{"formula": "CoNi₂Cu₃Al₆", "sg": "Pm, #6", "case": "+4.5% equibiaxial strain in (001)", "xc": "HSE06", "net moment [μB/atom]": 0.09}
{"formula": "MgCdCoAs₂O₈", "sg": "P1, #1", "case": "+0.8% equibiaxial strain in (001)", "xc": "r²SCANh", "net moment [μB/atom]": 0.23}
{"formula": "Cd4Cu2S5O", "sg": "C2/m", "xc": "HSE06", "theoretical band gap [eV]": 0.00}
{"formula": "orthorhombic BaSiO₃", "case": "-2.4% equibiaxial strain in (001)", "xc": "SCAN0", "theoretical smallest direct gap [eV]": 7.648, "median energy of the optical transitions [eV]": 14.46}
{"formula": "TiTaRu₂Ga₄", "sg": "P4mm, #99", "case": "lattice parameters set to TiTaRu₂Al₄ values", "xc": "HSE06", "density of states within about 0.2 eV of the Fermi level [states/eV per atom]": 0.411}
{"formula": "Rb₂PdH₆", "sg": "Fm3̄m, #225", "case": "-1% equibiaxial strain in (001)", "xc": "HSE06", "density [g/cm³]": 3.017, "mean distance to the nearest neighbour [Å]": 1.941, "shortest distance from Pd to its first shell of neighbours [Å]": 1.624, "longest distance from Pd to its first shell of neighbours [Å]": 1.624, "strain normal to the (001) plane [%]": 0.788}
{"formula": "SrLi₂Y₃S₆", "sg": "C2/m, #12", "xc": "r²SCAN", "density of states within about 0.4 eV of the Fermi level [states/eV per atom]": 0.235, "shear modulus (Hill average) [GPa]": 36.72, "Young's modulus (Hill average) [GPa]": 90.90, "Poisson's ratio (Hill average)": 0.238, "longitudinal speed of sound in a polycrystal [km/s]": 5.500, "transverse speed of sound in a polycrystal [km/s]": 3.226}
{"formula": "SrCaIrRh₃", "sg": "R3m, #160", "case": "+1% equibiaxial strain in (112̄0)", "xc": "PBEsol", "volume [Å³/atom]": 18.2}
{"formula": "Co₃CuSe₄S₄", "sg": "C2/m, #12", "xc": "HSE06", "density of states within about 0.4 eV of the Fermi level [states/eV per atom]": 0.250}
{"formula": "Ag₃BiO₄", "sg": "Fmm2, #42", "xc": "HSE06", "theoretical band gap [eV]": 0.00}
{"formula": "CS₁₄", "sg": "R3̄m, #166", "xc": "r²SCAN", "mean electron mass [m_e]": 0.69}
{"formula": "AlAu₃O₆", "sg": "C2/m, #12", "case": "uniaxial [010] strain of -1%", "xc": "HSE06", "theoretical band gap [eV]": 2.43}
{"formula": "ordered Rb₀.₅K₀.₅Br₀.₅I₀.₅", "sg": "P4/mmm, #123", "xc": "LDA", "remark": "doubtful: it includes the strain energy of another functional's geometry", "energy of formation [eV/atom]": -1.85}
{"formula": "TaPt₂", "sg": "Immm, #71", "xc": "AM05", "density of states within about 0.2 eV of the Fermi level [states/eV per atom]": 0.527, "mean Fermi velocity [10⁵ m/s]": 6.004}
{"formula": "AlGaS₂Se", "sg": "Cmc2₁, #36", "case": "(010) plane strained biaxially by +1.6%, remaining dimensions unchanged", "xc": "mTASK", "hole mass (harmonic mean over directions) [m_e]": 1.001}
{"formula": "IrPt3", "sg": "Pm-3m", "xc": "PBEsol", "volume [Å³/atom]": 14.7}